Simulation summary

## monoclinic Pb$_6$S$_5$ (#12), gallium dopant on a lead site (site 2 of 2), substituted fraction x = 1/18
PBEsol results
density of states N(E) averaged over approximately E$_F$ ± 0.4 eV: 0.224 states/eV per atom

## orthorhombic Al$_5$Ge (#65), neutral aluminum-on-germanium antisite defect, 36 atoms/cell
LDA results
density of states N(E) averaged over approximately E$_F$ ± 0.4 eV: 0.401 states/eV per atom

## VCl3 (P-31m), neutral Cu interstitial, 24-atom cell
rVV10 results
density of states N(E) averaged over approximately E$_F$ ± 0.4 eV: 0.601 states/eV per atom
spin polarisation of the electronic states near the Fermi level: 99.59 %
net magnetic moment of the simulation cell (spin only): 13 Bohr magnetons
maximum local spin moment: 1.895 Bohr magnetons

## LaTiPO (P4/nmm), Se substituting for P, 1 in 8
mBEEF results
density of states N(E) averaged over approximately E$_F$ ± 0.4 eV: 0.450 states/eV per atom

## Ti4CoSn (P4/mcc)
PBEsol results
density of states N(E) averaged over approximately E$_F$ ± 0.4 eV: 1.306 states/eV per atom
VRH shear modulus G: 43.67 GPa
Hill-averaged Young's modulus: 117.4 GPa
single-crystal elastic constant C11: 179.0 GPa
single-crystal elastic constant C12: 109.4 GPa
single-crystal elastic constant C13: 76.74 GPa

## cubic Au (#225), substitutional zirconium atom, substituted fraction x = 1/27
r²SCAN+SOC results
density of states N(E) averaged over approximately E$_F$ ± 0.4 eV: 0.377 states/eV per atom

## orthorhombic AuCu$_2$Mg (#22)
LDA results
density of states N(E) averaged over approximately E$_F$ ± 0.4 eV: 0.299 states/eV per atom

## hexagonal Zr$_6$FeGa$_2$ (#189)
r2SCAN results
remark: doubtful: the average over energy may be far from the value at the Fermi level itself, and can even change the other way
density of states N(E) averaged over approximately E$_F$ ± 0.4 eV: 1.029 states/eV per atom